Computed values

According to r²SCAN, a (11-20)-oriented surface of Li2RbSbBr6 [R-3, #148] (10.3 Å film) has an electron affinity of 3.78 eV.
According to TASK, a (10-10)-oriented film of CdO (about 13 Å thick) has an electron affinity of 4.39 eV.
According to r²SCAN, a (100)-oriented surface of ordered Cs0.5Li0.5I [P4/nmm, #129] (11.0 Å film) has an electron affinity of 1.45 eV.
At the PBEsol+D3(BJ) level, a (010)-oriented surface of ordered Cd0.5Hg0.5S [Pmc2_1, #26] (14.3 Å film) shows an electron affinity of 5.12 eV.
According to HISS, a 2D form of ordered Zr0.5Ti0.5I2 (remark: doubtful) has an electron affinity of 4.04 eV.
At the r²SCAN+D3(BJ) level, a 2D form of HgCdAsBr [Pmma, #51] (1 layer) shows an electron affinity of 3.90 eV.
At the TASK level, a (11-20)-oriented surface of ordered In0.6Al0.4Sb [R3m, #160] (6.8 Å film) shows an electron affinity of 4.15 eV.
According to r²SCAN, a 2D form of WSTe [P6_3mc, #186] (2 layers) (remark: doubtful) has an electron affinity of 3.02 eV.
At the HSE12s level, a (100)-oriented surface of ordered Hg0.5Zn0.5S [Pna2_1, #33] (10.2 Å film) shows an electron affinity of 4.24 eV.
At the r²SCAN level, a 2D form of Ga3TeSeS (remark: doubtful) shows an electron affinity of 3.59 eV.
At the HSE06 level, the (110) surface of Mg2NF [I41/amd] (8.9 Å film) shows an electron affinity of 2.73 eV.
At the r²SCAN level, a (11-20)-oriented surface of FeNaO6I [P312, #149] (10.0 Å film) shows an electron affinity of 6.41 eV.
At the EV93 level, the (110) surface of Bi2Ge2O7 [C2/m] (17.0 Å film) shows an electron affinity of 3.07 eV.
According to HISS+SOC, a sheet of Bi2S2Te [R-3m] (2 layers) has an electron affinity of 5.81 eV.
According to PBEsol, the (010) surface of In3Se2S2 [C2/m] (7.7 Å film) has an electron affinity of 3.97 eV.
According to HSEsol, neutral antisite Se on the Te sublattice (site 5 of 5) in a sheet of Ga4In2Te5Se (36-atom cell) (remark: doubtful) has an electron affinity of 3.51 eV.
According to r²SCAN, a (110)-oriented surface of LiCsSeO4 [F-43m, #216] (8.6 Å film) has an electron affinity of 2.47 eV.
According to PBEsol, a (001)-oriented surface of ZnSi2O5 [Cmcm, #63] (4.9 Å film) has an electron affinity of 4.68 eV.
According to TASK, a (001)-oriented surface of InSc2N3 [Cmcm, #63] (4.5 Å film) has an electron affinity of 1.33 eV.
According to optB88-vdW, a (001)-oriented surface of TiSe2 [Fd-3m, #227] (10.0 Å film) has an electron affinity of 5.72 eV.
According to r²SCAN+SOC, the (100) surface of GaB2P3 [Imm2] (8.4 Å film) has an electron affinity of 4.78 eV.
At the HSE06 level, a (100)-oriented surface of ordered SnS0.2Se0.8 [I4/mmm, #139] (4.2 Å film) shows an electron affinity of 3.41 eV.
According to HSE06+D3, a 2D form of ordered InSe0.75S0.25 [Pm, #6] (2 layers) (remark: doubtful) has an electron affinity of 4.37 eV.
At the r²SCAN+rVV10 level, the (11-20) surface of Pb3Se2Te [P-3m1] (4.4 Å film) shows an electron affinity of 3.26 eV.
At the HSEsol level, the (100) surface of BaCoO3 [Cmcm] (11.4 Å film) (remark: doubtful: this k-mesh is coarse for a metal) shows an electron affinity of 4.02 eV.
According to PBEsol, a (010)-oriented surface of SrCF [C2/m, #12] (4.1 Å film) has an electron affinity of 1.56 eV.
At the r²SCAN+D3(BJ)-ATM level, a sheet of HfZrVS6 [Cm] (2 layers) shows an electron affinity of 6.16 eV.
According to HSEsol, the (11-20) surface of HgGa4Sb4Te [R3m] (8.7 Å film) has an electron affinity of 3.92 eV.
According to HISS, a (001)-oriented surface of CrSr2N3 [P-1, #2] (6.0 Å film) has an electron affinity of 1.36 eV.
At the MS0 level, a (010)-oriented surface of PbSbO2I [P2_1/m, #11] (10.6 Å film) shows an electron affinity of 3.01 eV.
At the r²SCAN level, a (110)-oriented surface of laurionite-type SrHOI (9.2 Å film) shows an electron affinity of 1.96 eV.
At the HISS level, a neutral missing Sc atom (next to 2 I and 4 S) in a sheet of Sc2S2BrI (36-atom cell) (remark: doubtful) shows an electron affinity of 6.81 eV.